- orthorhombic HfO2(100) on amorphous SiO2, Hf atom (bonded to 7 O at 2.00 to 2.30 Å; 3.0 Å from the defect's centre; 1.1 Å into the orthorhombic HfO2 from the interface) at interstitial H (charge +1; 1.4 Å into the amorphous SiO2 from the interface) in a stack: HSE06 ΔSCF (remark: atoms' shifts narrowly missed their lab check; one small model of the interface; the frozen core made Hf's shifts 21% too large in test molecules) ΔE$_{B}$(Hf 4f) relative to the mean defect-free o-HfO$_{2}$ line 0.74 eV
- monoclinic hafnium(IV) oxide, Ta$_\text{Hf}$–S$_\text{O}$ center, charge +1, on the O site with 3 Hf at 2.04 to 2.14 Å, atom: Hf with 6 O at 2.03 to 2.25 Å and 1 S at 2.55 Å, 2.6 Å from the defect: HSE06 ΔSCF on r²SCAN geometries (remark: such values missed their lab check, which had only other elements; the frozen core may make Hf's shifts 10 to 20% too large) ΔE$_{B}$(Hf 4f) relative to the perfect crystal 0.15 eV
- amorphous HfO2 on monolayer WSe2, Hf atom (bonded to 7 O at 2.05 to 2.50 Å and 1 Cl at 2.38 Å; bonded to the added Cl; 2.8 Å into the amorphous HfO2 from the interface) at an O dangling bond (backed by one Hf) with Cl in place of the O (charge 0; 1.2 Å into the amorphous HfO2 from the interface) in a stack: HSE06 ΔSCF on HSE06+D3(BJ) geometries (remark: atoms' shifts narrowly missed their lab check; one small model of the interface; the frozen core made Hf's shifts 21% too large in test molecules) Hf 4f binding energy shift with respect to the same atom without the defect 0.25 eV
- interface model of orthorhombic Hf$_{0.5}$Zr$_{0.5}$O$_{2}$(100) on a-SiO$_{2}$, Hf atom (bonded to 6 O at 1.99 to 2.59 Å and 1 H at 2.03 Å; bonded to the added H; 0.8 Å into the orthorhombic Hf0.5Zr0.5O2 from the interface) at an O vacancy with added 2 H (charge +2; at the interface) in a stack: PBEsol ΔSCF on HSE06 geometries (remark: atoms' shifts narrowly missed their lab check; one small model of the interface; the alloy is an ordered stand-in; the frozen core made Hf's shifts 21% too large in test molecules) ΔE$_{B}$(Hf 4f) relative to the mean defect-free o-Hf$_{0.5}$Zr$_{0.5}$O$_{2}$ line 0.56 eV, initial-state component of the Hf 4f BE shift with respect to the mean line in undefected orthorhombic Hf$_{0.5}$Zr$_{0.5}$O$_{2}$ 0.48 eV, Hf 4f core-level shift due to final-state effects, taking as reference the mean line inside the defect-free orthorhombic Hf$_{0.5}$Zr$_{0.5}$O$_{2}$ film 0.08 eV